DFT results

| Compound | Symmetry | Method | Result |
|---|---|---|---|
| Sc3CoSi3 | #12 | r2SCAN | distance between the nearest cobalt and silicon atoms 2.26 Å; shortest Si–Si distance 2.44 Å; distance between the nearest scandium and silicon atoms 2.71 Å |
| CsZnGaF6 | #74 | r2SCAN | distance between the nearest gallium and fluorine atoms 1.87 Å; distance between the nearest zinc and fluorine atoms 1.97 Å; distance between the nearest cesium and fluorine atoms 3.08 Å |
| Cu2NiF6 | #12 | r2SCAN+U | distance between the nearest copper and fluorine atoms 1.89 Å; distance between the nearest nickel and fluorine atoms 1.99 Å |
| SrCuGa2Si | #44 | r2SCAN | distance between the nearest copper and silicon atoms 2.49 Å; distance between the nearest gallium and silicon atoms 2.51 Å; distance between the nearest strontium and gallium atoms 3.24 Å |
| AlNbO4 (aluminium niobate) | #216 | r2SCAN | distance between the nearest aluminum and oxygen atoms 1.75 Å; distance between the nearest niobium and oxygen atoms 1.84 Å |
| Pt2CuIn4 | #166 | r2SCAN | distance between the nearest platinum and copper atoms 2.56 Å; distance between the nearest platinum and indium atoms 2.71 Å |
| Rb2GeB4O9 | P21 | r2SCAN | distance between the nearest boron and oxygen atoms 1.36 Å; distance between the nearest germanium and oxygen atoms 1.74 Å; distance between the nearest rubidium and oxygen atoms 2.78 Å |
| Pd6ZnAs | P4/mmm | r2SCAN | distance between the nearest palladium and arsenic atoms 2.74 Å; shortest Pd–Pd distance 2.74 Å; distance between the nearest palladium and zinc atoms 2.74 Å |
| C7H9AuN4S2 | #2 | r2SCAN+rVV10 | distance between the nearest carbon and hydrogen atoms 1.08 Å; distance between the nearest carbon and nitrogen atoms 1.17 Å; distance between the nearest carbon and sulfur atoms 1.66 Å; distance between the nearest gold and sulfur atoms 2.31 Å |
| CuMnS4 | P21/c | r2SCAN | shortest S–S distance 2.05 Å; distance between the nearest copper and sulfur atoms 2.45 Å; distance between the nearest manganese and sulfur atoms 2.52 Å |
| Sc2TiAlN | #123 | r2SCAN | distance between the nearest titanium and nitrogen atoms 2.06 Å; distance between the nearest scandium and nitrogen atoms 2.20 Å; distance between the nearest scandium and aluminum atoms 3.02 Å |
| CaLa2Cu2O6 | #139 | r2SCAN | distance between the nearest copper and oxygen atoms 1.91 Å; distance between the nearest lanthanum and oxygen atoms 2.33 Å; distance between the nearest calcium and oxygen atoms 2.48 Å |
| Ce2CuScS5 | #36 | r2SCAN | distance between the nearest copper and sulfur atoms 2.26 Å; distance between the nearest scandium and sulfur atoms 2.48 Å; distance between the nearest cerium and sulfur atoms 2.85 Å |
| Gd4RhCd | #216 | r2SCAN | distance between the nearest gadolinium and rhodium atoms 2.83 Å; shortest Cd–Cd distance 3.09 Å; distance between the nearest gadolinium and cadmium atoms 3.31 Å |
| Ca3Ir2Zn | #167 | r2SCAN | distance between the nearest iridium and zinc atoms 2.43 Å; distance between the nearest calcium and iridium atoms 2.94 Å |
| Rb3AuI2 | #71 | r2SCAN+rVV10 | distance between the nearest rubidium and gold atoms 3.48 Å; distance between the nearest rubidium and iodine atoms 3.60 Å |
| C16H18N4Na2O12V2 | #2 | r2SCAN+rVV10 | distance between the nearest oxygen and hydrogen atoms 0.97 Å; distance between the nearest carbon and hydrogen atoms 1.08 Å; distance between the nearest carbon and nitrogen atoms 1.30 Å; distance between the nearest carbon and oxygen atoms 1.30 Å; shortest C–C distance 1.38 Å; distance between the nearest vanadium and oxygen atoms 1.62 Å |
| Ba2ZnHfSe5 | #36 | r2SCAN+rVV10 | distance between the nearest zinc and selenium atoms 2.37 Å; distance between the nearest hafnium and selenium atoms 2.59 Å; distance between the nearest barium and selenium atoms 3.16 Å |
| Au3Sn2Sb2 | #12 | r2SCAN+rVV10 | distance between the nearest gold and tin atoms 2.74 Å; distance between the nearest gold and antimony atoms 2.81 Å |
| Nb3Mn4Al | #123 | r2SCAN | distance between the nearest niobium and manganese atoms 2.64 Å; distance between the nearest manganese and aluminum atoms 2.66 Å |
| Sc6MgPt5 | Immm | r2SCAN | distance between the nearest scandium and platinum atoms 2.75 Å; distance between the nearest scandium and magnesium atoms 2.93 Å |
| Lu6Mn23 | Fm-3m | r2SCAN | shortest Mn–Mn distance 2.57 Å; distance between the nearest lutetium and manganese atoms 3.08 Å |
| Li2CaGdF8 | I-4 | r2SCAN | distance between the nearest lithium and fluorine atoms 1.87 Å; distance between the nearest gadolinium and fluorine atoms 2.27 Å; distance between the nearest calcium and fluorine atoms 2.33 Å |
| K2VBr2Cl4 | #87 | r2SCAN+U+rVV10 | distance between the nearest vanadium and chlorine atoms 2.30 Å; distance between the nearest vanadium and bromine atoms 2.52 Å; distance between the nearest potassium and chlorine atoms 3.26 Å |